Simulation summary

* Ru₇B₃ [#186]: r2SCAN E_form -0.1 eV per atom
* FeRhMnAl [#107], randomly mixed alloy: r2SCAN E_form -0.4 eV per atom
* La2ZnIrO6 [P21/c]: r2SCAN E_form -2.5 eV per atom
* LaNi₀.₅Fe₀.₅O₃ [#167], randomly mixed alloy: r²SCAN+U (remark: The cell didn't keep the structure that is given, since the atoms of one kind of site moved 0.15 Å together, so its values are those of a distorted form; One of its two starts of the spins gave no result, and may have been far lower, so its energies are only upper limits) E_form -2.6 eV per atom
* ScPSe₂S₂ [#2]: r²SCAN+rVV10 E_form -1.0 eV per atom
* Pb₀.₉₃₃Cr₀.₀₆₇Te [#225], randomly mixed alloy: r²SCAN+rVV10 E_form -0.5 eV per atom
* Sc1.5Lu0.5O3 [Ia-3], random alloy: r2SCAN E_form -3.8 eV per atom
* Be₀.₉₆₇V₀.₀₃₃Te [#216], randomly mixed alloy: r2SCAN E_form -0.4 eV per atom
* Y₂NBr₃ [#12]: r²SCAN+rVV10 E_form -2.1 eV per atom
* Fe0.75Ni0.25Si [P213], random alloy: r2SCAN E_form -0.3 eV per atom
* Nb₀.₇₅Zr₀.₂₅B₂ [#191], randomly mixed alloy: r2SCAN E_form -0.8 eV per atom
* Zr2Te3 [R-3]: r²SCAN+rVV10 E_form -1.1 eV per atom
* AlGaP (63.1% Al) [#216], randomly mixed alloy: r2SCAN E_form -0.7 eV per atom
* SnTeS₄ [#10]: r²SCAN+rVV10 E_form -0.2 eV per atom
* CaCrSi4O10 [P4/ncc]: r²SCAN+U E_form -3.0 eV per atom
* ZnIn2SeS3 [P2/m]: r²SCAN+rVV10 E_form -0.8 eV per atom
* Ag₂In₂SeS₃ [#5]: r²SCAN+rVV10 E_form -0.5 eV per atom
* scheelite-type calcium molybdate [#88]: r2SCAN E_form -2.8 eV per atom; vs measured: formation enthalpy = -1541.4 kJ/mol (single crystal, 298 K)
* YCr₀.₅P₀.₅O₄ [#98], randomly mixed alloy: r²SCAN+U E_form -3.1 eV per atom
* Be0.933Ag0.067Se [F-43m], random alloy: r2SCAN (remark: Its Ag was calculated without spin, though such an ion may have a moment. In our three tests the state with spin was the lower, so these values may be a wrong state's) E_form -0.8 eV per atom
* Mo₃SeCl₇ [#156]: r²SCAN+U+rVV10 E_form -1.2 eV per atom
* Cd₀.₇₅Zn₀.₂₅SnAs₂ [#122], randomly mixed alloy: r²SCAN+rVV10 E_form -0.2 eV per atom
* BaCrP₂O₇ [#2]: r²SCAN+U E_form -2.7 eV per atom
* TiSc₃Co₄Ge₇ [#139], randomly mixed alloy: r2SCAN E_form -0.5 eV per atom